DFT results

| formula | symmetry | theory | states at the Fermi level [per eV per atom] |
|---|---|---|---|
| Pt3ZnSi5 | #15 | DFT (r2SCAN) | 0.23 |
| PdBi4 | #125 | r2SCAN+rVV10 | 0.42 |
| YCoRu2Ga4 | #166 | DFT (r2SCAN) | 0.49 |
| Ba5PdAg2 | #15 | DFT (r2SCAN) | 0.60 |